Calculations on HfSnO3 in R3m with HSE06, on the structure from r²SCAN, of the electrons alone, at long wavelengths yield a birefringence Δn calculated with HSE06 of 0.070 and a HSE06 refractive index of 2.222.